Computed values

1. Al$_{3}$B$_{4}$N$_{7}$ (space group R3m): rSCAN (remark: doubtful: it includes the strain energy of another functional's geometry) enthalpy of formation -1.14 eV per atom
2. PdIn$_{2}$ (space group I4/mcm), -0.8% biaxial strain parallel to (100): DFT-HSE06 minimum optical phonon frequency ω$_{min}$ at the Γ point (imaginary modes negative) 75.39 1/cm
3. Rb2AuI (space group Fm-3m): rSCAN enthalpy of formation -1.00 eV per atom
4. In$_{2}$Ga$_{3}$AsBi$_{4}$ (space group R3m): DFT-r2SCAN electronic density of states near the Fermi level (within about 0.2 eV) 0.131 states/eV per atom
5. beta-BiAsO$_{4}$: PET-OMAD-S (machine-learned potential) modulus of rigidity (Hill average) 43.91 GPa, Hill Young's modulus E$_{H}$ 118.6 GPa, elastic stiffness constant C$_{11}$ 201.1 GPa, elastic stiffness constant C$_{12}$ 128.4 GPa, elastic stiffness constant C$_{13}$ 91.95 GPa, elastic stiffness constant C$_{33}$ 173.4 GPa
6. BeZn$_{5}$SSe$_{5}$ (space group Pm), under 1.5 GPa pressure: DFT-r2SCAN (remark: without LO-TO splitting) highest phonon wavenumber at q = 0 (without LO–TO splitting) 487 1/cm
7. Cd$_{5}$HgS$_{6}$ (space group P31m): DFT-r2SCAN (remark: doubtful) in-plane (⊥ c) lattice thermal conductivity at 300 K 3.216 W/(m K), directionally averaged lattice thermal conductivity at 300 K without isotope scattering 3.482 W/(m K)
8. A7 P: WC+SOC electronic density of states near the Fermi level (within about 0.2 eV) 0.207 states/eV per atom, Fermi velocity averaged over the Fermi surface 6.534 10⁵ m/s
9. Y$_{2}$RuSi (space group P4/mmm), keeping the Y$_{2}$RuAl lattice: WC electronic density of states near the Fermi level (within about 0.2 eV) 0.505 states/eV per atom, Fermi velocity averaged over the Fermi surface 5.372 10⁵ m/s
10. Ag$_{9}$Cu (space group P4/mmm): DFT-HSE06 electronic density of states near the Fermi level (within about 0.2 eV) 0.243 states/eV per atom
11. Cd$_{2}$Zn$_{3}$S$_{2}$Se$_{3}$ (space group R3m), -1% biaxial strain parallel to (11$\bar{2}$0): DFT-r2SCAN atomic volume 23.5 Å^3/atom
12. AgF$_{2}$ (space group P2$_{1}$/c), -0.5% biaxial strain parallel to (001): DFT-PBEsol (remark: without LO-TO splitting) highest phonon wavenumber at q = 0 (without LO–TO splitting) 466 1/cm